Computed values

* a bilayer of α-In2Se3-type In2S3 (fourfold side down) on α-In2Se3-type In2S3 (fourfold side up) in AcBbA BcCaB stacking, at -4% biaxial strain, sites lettered from the bottom, anions in capitals: rev-vdW-DF2 (remark: not checked against measurements; a layer's own planes slip at some shifts, so it may keep its form only by symmetry) interlayer spacing between the facing atomic planes 3.017 Å, electrostatic potential step (vacuum above minus below) -5.3 mV, interlayer shear mode of rigid layers 13.1 cm-1, interlayer breathing mode of rigid layers 24.8 cm-1, mean electrostatic potential at the upper layer's atoms minus the lower's -5.6 mV
* GaS monolayer on a polar CuBiP$_{2}$S$_{6}$ monolayer, √3×√3-on-1×1 heterostructure, rotation angle θ = 30°, misfit strain in the polar layer, which is polarized toward the GaS on its Cu-containing side: rev-vdW-DF2 (remark: not checked against measurements) interlayer spacing between the facing atomic planes 3.120 Å, electrostatic potential step (vacuum above minus below) 0.302 V
* bilayer of GaSe-type GaInSe2 (Se-In-Ga-Se from the bottom) on GaSe-type GaInSe2 (Se-Ga-In-Se from the bottom) in AbbA BaaB stacking, bottom-up stacking notation, uppercase anions: r²SCAN+rVV10 (remark: not checked against measurements) interlayer spacing between the facing atomic planes 3.212 Å, interlayer breathing mode of rigid layers 24.1 cm-1
* bilayer of α-In2Se3-type Al2Te3 (fourfold side down) on α-In2Se3-type Al2Te3 (fourfold side up) in AcBbA BaAcB stacking, bottom-up stacking notation, uppercase anions: r²SCAN+rVV10 (remark: not checked against measurements) interlayer spacing between the facing atomic planes 3.618 Å, interlayer shear mode of rigid layers 10.7 cm-1, interlayer breathing mode of rigid layers 20.7 cm-1
* a bilayer of BiTeBr (Br-Bi-Te from the bottom) on BiTeBr (Te-Bi-Br from the bottom) in AbC AbC stacking, sites lettered from the bottom, anions in capitals: optB86b-vdW (remark: not checked against measurements; sensitive to the choice of valence shells) interlayer spacing between the facing atomic planes 2.933 Å
* MoSSe/BP bilayer (MoSSe as Se-Mo-S from the bottom, BP uppermost) in AbA Ba stacking, site letters run upward, cations lowercase and anions uppercase, layers constrained to equal in-plane lattice constants: rev-vdW-DF2 (remark: not checked against measurements; sensitive to the choice of valence shells) interlayer spacing between the facing atomic planes 3.419 Å
* a bilayer of SnSSe (S-Sn-Se from the bottom) on PtSe2 in AbC AcB stacking, sites lettered from the bottom, anions in capitals, strained to a common lattice: rev-vdW-DF2 (remark: not checked against measurements; rough, as the gap is nearly or fully closed; sensitive to the choice of valence shells) interlayer spacing between the facing atomic planes 2.888 Å
* single GaSe-type InS layer on a single SnSe$_{2}$ layer in antiparallel orientation and AbC AccA registry, site letters run upward, cations lowercase and anions uppercase, layers constrained to equal in-plane lattice constants: r²SCAN+rVV10 (remark: not checked against measurements) interlayer spacing between the facing atomic planes 3.112 Å, electrostatic potential step (vacuum above minus below) 4.1 mV, interlayer shear mode of rigid layers 14.3 cm-1, interlayer breathing mode of rigid layers 26.5 cm-1, electron transfer from the lower layer to the upper -0.55 ×10¹² cm⁻²
* SeWS/SWSe bilayer of Janus WSSe in the AbA BcB configuration, ε$_{biaxial}$ = +2%, registry given bottom first, anions in caps: r²SCAN+rVV10 (remark: not checked against measurements) interlayer spacing between the facing atomic planes 3.069 Å, electrostatic potential step (vacuum above minus below) -69.2 mV, interlayer shear mode of rigid layers 16.0 cm-1, interlayer breathing mode of rigid layers 27.5 cm-1, splitting of the top two valence bands at K 74 meV, mean electrostatic potential at the upper layer's atoms minus the lower's -68.9 mV
* monolayer HfSSe on monolayer SnS$_{2}$, Se-Hf-S from the bottom, in AbC AbC stacking, site letters run upward, cations lowercase and anions uppercase, layers constrained to equal in-plane lattice constants: optB86b-vdW (remark: not checked against measurements; sensitive to the choice of valence shells) interlayer spacing between the facing atomic planes 2.971 Å
* parallel bilayer GaSe with AbbA BccB stacking, ε$_{biaxial}$ = -2%, registry given bottom first, anions in caps: DFT (LDA) (remark: not checked against measurements) interlayer spacing between the facing atomic planes 3.144 Å, electrostatic potential step (vacuum above minus below) -29.0 mV, interlayer shear mode of rigid layers 13.2 cm-1, interlayer breathing mode of rigid layers 24.2 cm-1, mean electrostatic potential at the upper layer's atoms minus the lower's -30.0 mV
* two-layer SnSSe on ZrSe$_{2}$ heterostructure in the AbC AcB stacking, with S-Sn-Se sequence from the bottom in the top layer, site letters run upward, cations lowercase and anions uppercase, layers constrained to equal in-plane lattice constants: rev-vdW-DF2 (remark: not checked against measurements; rough, as the gap is nearly or fully closed; sensitive to the choice of valence shells) interlayer spacing between the facing atomic planes 2.942 Å
* a bilayer of GaSe-type Ga2SSe (S-Ga-Ga-Se from the bottom) on H-MoTe2 in AbA BaaB stacking, sites lettered from the bottom, anions in capitals, strained to a common lattice: r²SCAN+rVV10 (remark: not checked against measurements) interlayer spacing between the facing atomic planes 3.402 Å, electrostatic potential step (vacuum above minus below) 241.7 mV, interlayer shear mode of rigid layers 14.2 cm-1, interlayer breathing mode of rigid layers 26.0 cm-1, electron transfer from the lower layer to the upper -0.28 ×10¹² cm⁻²
* monolayer ZrSSe on monolayer HfSe$_{2}$, S-Zr-Se from the bottom, in AbC AbC stacking, site letters run upward, cations lowercase and anions uppercase, layers constrained to equal in-plane lattice constants: r²SCAN+rVV10 (remark: not checked against measurements) interlayer spacing between the facing atomic planes 3.059 Å, electrostatic potential step (vacuum above minus below) -77.0 mV, interlayer shear mode of rigid layers 16.2 cm-1, interlayer breathing mode of rigid layers 31.6 cm-1, electron transfer from the lower layer to the upper 0.55 ×10¹² cm⁻²
* a bilayer of GaSe-type Ga2SeTe (Se-Ga-Ga-Te from the bottom) in AbbA BccB stacking, sites lettered from the bottom, anions in capitals: rev-vdW-DF2 (remark: not checked against measurements; sensitive to the choice of valence shells) interlayer spacing between the facing atomic planes 3.280 Å
* bilayer of PtSSe (Se-Pt-S from the bottom) on PtSSe (S-Pt-Se from the bottom) in AbC AcB stacking, bottom-up stacking notation, uppercase anions: DFT (LDA) (remark: not checked against measurements) interlayer spacing between the facing atomic planes 2.772 Å, electrostatic potential step (vacuum above minus below) 111.1 mV, interlayer shear mode of rigid layers 20.8 cm-1, interlayer breathing mode of rigid layers 30.0 cm-1, mean electrostatic potential at the upper layer's atoms minus the lower's 99.3 mV
* WSi$_{2}$N$_{4}$/WSi$_{2}$N$_{4}$ bilayer at 0° twist in AbBcBbA BcCaCcB registry, at 8 GPa vertical pressure, sites listed from the bottom up, capitals for anions: rev-vdW-DF2 (remark: not checked against measurements) interlayer spacing between the facing atomic planes 2.578 Å, electrostatic potential step (vacuum above minus below) 367.3 mV, interlayer shear mode of rigid layers 26.8 cm-1, interlayer breathing mode of rigid layers 52.4 cm-1, mean electrostatic potential at the upper layer's atoms minus the lower's 358.4 mV
* monolayer ZrSSe on monolayer PtSe$_{2}$, Se-Zr-S from the bottom, in AbC AbC stacking, site letters run upward, cations lowercase and anions uppercase, layers constrained to equal in-plane lattice constants: optB86b-vdW (remark: not checked against measurements; sensitive to the choice of valence shells) interlayer spacing between the facing atomic planes 2.866 Å
* monolayer HfS2 on a polar monolayer of CuBiP2S6, √3×√3 on 1×1 cells, rotated by 30°, the polar layer strained to fit, the polar layer's dipole towards HfS2, which lies on its side with the Cu: rev-vdW-DF2 (remark: not checked against measurements) interlayer spacing between the facing atomic planes 3.030 Å, electrostatic potential step (vacuum above minus below) 0.268 V